Simulation summary

| Formula | Case | Method | Remark | Common logarithm of the high-pressure limiting rate coefficient in cm³ molecule⁻¹ s⁻¹ at 100 °C | Common logarithm of the high-pressure limiting rate coefficient in cm³ molecule⁻¹ s⁻¹ at 200 °C | Common logarithm of the high-pressure limiting rate coefficient in cm³ molecule⁻¹ s⁻¹ at 300 °C | Common logarithm of the high-pressure limiting rate coefficient in cm³ molecule⁻¹ s⁻¹ at 400 °C |
|---|---|---|---|---|---|---|---|
| gas-phase oxidative addition of CH$_{3}$OH to the acetylacetonate complex Rh(C$_{2}$H$_{4}$)$_{2}$(acac), yielding RhH(C$_{2}$H$_{4}$)$_{2}$(CH$_{3}$O)(acac) | acac: acetylacetonate | transition-state theory with Eckart tunneling on ωB97M-V//ωB97X-D3(BJ) | this method missed its lab check on rates; may be far slower at low pressure | -37.0 | -32.3 | -29.1 | -26.9 |
| gas-phase ligand exchange MoO2(acac)2 + BH3 → MoH(O)2(acac) + BH2OC(CH3)(CHC(CH3)(O)) | acac: acetylacetonate | transition-state theory with Eckart tunneling on PW6B95-D3(BJ)//ωB97X-D3(BJ) (ωB97X-V for some structures) | not checked against measurements; overstated, as the saddle lies below the reactants | -12.3 | -12.6 | -12.8 | -12.9 |
| gas-phase reaction of the precursor Ir(hfac)(CO)$_{2}$ with the co-reactant HI, giving IrH(hfac)I(CO)$_{2}$ by oxidative addition | hfac: hexafluoroacetylacetonate | transition-state theory with Eckart tunneling on r2SCAN-D4//ωB97X-D3(BJ) | the same calculation in ωB97M-V missed its lab check on rates; may be far slower at low pressure | -15.6 | -15.2 | -15.0 | -14.8 |
| the gas-phase silylation MoBr4 + SiHCl3 → Mo(SiCl3)Br3 + HBr | - | transition-state theory with Eckart tunneling on PBE0-D3(BJ)//ωB97X-D3(BJ) (ωB97X-V for some structures) | not checked against measurements | -31.5 | -27.9 | -25.5 | -23.8 |
| gas-phase abstraction pathway from IrH(PF$_{3}$)$_{4}$ + Cl to Ir(PF$_{3}$)$_{4}$ + HCl | - | transition-state theory with Eckart tunneling on PBE0-D3(BJ)//ωB97X-D3(BJ) | not checked against measurements; in ωB97M-V at 300 °C it's limited by collisions, so only an upper bound; overstated, as the saddle lies below the reactants; strong spin-orbit coupling is left out | -9.4 | -9.4 | -9.3 | -9.3 |
| gas-phase formation of Si(CH$_{3}$)$_{3}$(NHNH$_{2}$) and CH$_{4}$ from Si(CH$_{3}$)$_{4}$ and N$_{2}$H$_{4}$ by protonolysis | - | transition-state theory with Eckart tunneling on CCSD(T)//ωB97X-D3(BJ) | the same calculation in ωB97M-V missed its lab check on rates | -43.5 | -37.2 | -33.1 | -30.1 |
| gas-phase formation of GeCl$_{3}$OOH and HCl from GeCl$_{4}$ and H$_{2}$O$_{2}$ by protonolysis | - | transition-state theory with Eckart tunneling on PBE0-D3(BJ)//ωB97X-D3(BJ) | the same calculation in ωB97M-V missed its lab check on rates | -26.2 | -23.5 | -21.8 | -20.5 |
| gas-phase abstraction Si(CH3)3(N(CH3)2) + NH2 → Si(CH2)(CH3)2(N(CH3)2) + NH3 | - | transition-state theory with Eckart tunneling on ωB97M-V//ωB97X-D3(BJ) | - | -17.3 | -16.7 | -16.2 | -15.8 |
| gas-phase abstraction ScCp2Cl + SiH3 → ScCp2 + SiH3Cl | - | transition-state theory with Eckart tunneling on ωB97M-V//ωB97X-D3(BJ) | not checked against measurements; overstated, as the saddle lies below the reactants | -12.3 | -12.6 | -12.9 | -13.1 |
| the gas-phase abstraction Ta(CH3)3Cl2 + CH3 → Ta(CH3)3Cl + CH3Cl | - | transition-state theory with Eckart tunneling on r2SCAN-D4//ωB97X-D3(BJ) | not checked against measurements; strong spin-orbit coupling is left out | -22.4 | -20.3 | -18.8 | -17.8 |
| vapor-phase ligand metathesis of HfH(CH$_{3}$O)$_{3}$ with SiH$_{4}$ giving HfH$_{2}$(CH$_{3}$O)$_{2}$ and SiH$_{3}$OCH$_{3}$ | - | transition-state theory with Eckart tunneling on CCSD(T)//ωB97X-D3(BJ) | not checked against measurements; its basis overbinds saddles with such heavy atoms, so the barrier is probably too low | -22.3 | -19.2 | -17.9 | -17.1 |
| gas-phase silylation reaction WO$_{2}$Cl$_{2}$ + SiHCl$_{3}$ → WO$_{2}$(SiCl$_{3}$)Cl + HCl | - | transition-state theory with Eckart tunneling on r2SCAN-D4//ωB97X-D3(BJ) | not checked against measurements | -38.4 | -33.4 | -30.1 | -27.7 |
| oxidative addition reaction IrH(PF$_{3}$)$_{3}$ + HCl → IrH$_{2}$Cl(PF$_{3}$)$_{3}$ in the gas phase | - | transition-state theory with Eckart tunneling on PBE0-D3(BJ)//ωB97X-D3(BJ) | the same calculation in ωB97M-V missed its lab check on rates; may be far slower at low pressure | -13.0 | -13.2 | -13.3 | -13.3 |
| vapor-phase ligand metathesis of Si(CH$_{3}$)(OCH$_{3}$)$_{3}$ with Al(CH$_{3}$)$_{3}$ giving Si(CH$_{3}$)$_{2}$(OCH$_{3}$)$_{2}$ and Al(CH$_{3}$O)(CH$_{3}$)$_{2}$ | - | transition-state theory with Eckart tunneling on PW6B95-D3(BJ)//ωB97X-D3(BJ) | not checked against measurements | -21.1 | -20.2 | -19.5 | -19.0 |
| the gas-phase insertion AlF3 + GeH2 → Al(GeH2F)F2 | - | transition-state theory with Eckart tunneling on ωB97M-V//ωB97X-D3(BJ) | this method missed its lab check on rates; overstated, as the saddle lies below the reactants; may be far slower at low pressure | -9.5 | -9.5 | -9.8 | -10.2 |
| gas-phase formation of MoCl$_{2}$F$_{4}$ and HF from MoClF$_{5}$ and HCl by protonolysis | - | transition-state theory with Eckart tunneling on r2SCAN-D4//ωB97X-D3(BJ) | the same calculation in ωB97M-V missed its lab check on rates | -24.8 | -22.3 | -20.7 | -19.6 |